compound  space group  case  method  remark  result  observed
ordered InP0.5As0.5  R3m  (11-20) facet, 8.6 Å slab  DFT (PBEsol)  -  ionization energy 5.10 eV  -
ordered Ge0.25Si0.75O2  Cmmm  point defect V_O (q = 0) (site 1 of 3), vs. pure elements, 24 atoms/cell  MS2  doubtful: it includes the strain energy of another functional's geometry  energy of formation 6.59 eV  -
ordered AlAs0.5Sb0.5  P-4m2  point defect Sn_As, substitution level 1/8  PBEsol+D3(BJ)  -  computed widest gap in the density of states around EF 0.461 eV; computed electronic gap between occupied and empty levels 0.000 eV  -
LiNb2O5  Pmmn  (010) surface, 12.1 Å film  DFT (PBE)  doubtful: it includes the strain energy of another functional's geometry  surface energy σ 0.48 J m-2  -
Bi2Te3 (bismuth telluride)  R-3m  two-dimensional structure, 3-layer slab  PBEsol0  -  ionization energy 5.50 eV  Bi2Te3 (R-3m): ionisation energy 5.3 eV (photoemission threshold)
Sc4Al3Cu  Im-3m  -  r2SCAN meta-GGA  -  volume per atom 18.9 Å^3/atom  -
In4GaAs5  Cm  neutral As-on-In antisite (site 2 of 2), 30-atom cell  DFT (PBE)  -  avg. 1NN radial relaxation around the defect (+ outward, − inward) -0.025 Å; maximum change in position of a host atom 0.034 Å  -
Li2IrOsO6 (lithium iridium osmium oxide)  R-3  point defect Ir_Os (q = 0), vs. pure elements, 40 atoms/cell  DFT (PBE)  doubtful  energy of formation 1.10 eV  -
SrCu2O3 (strontium copper oxide)  Cmmm  (100) facet, 9.8 Å slab  MACE-MPA-0 (machine-learned potential)  -  surface energy σ 0.72 J m-2  -
V2W3 intermetallic  C2/m  (110) facet, 8.2 Å slab  DFT (PBEsol)  -  mean nearest-neighbour (NN) spacing 2.516 Å; height difference between the highest and lowest nuclei in the film 6.988 Å; minimum interatomic distance 2.418 Å  -
Ti2ZnSi (titanium zinc silicide)  Pmmm  -  DFT (PBE)  -  density of states N(E) averaged over approximately EF ± 0.4 eV 0.754 states/eV per atom  -
ordered MoS1.25Te0.75  P3m1  point defect V_Te (q = 0) (site 1 of 3), 36-atom supercell  r2SCAN meta-GGA  -  total spin moment ms of the cell 0.084 μ_B; highest spin moment of any atom 0.021 μ_B  -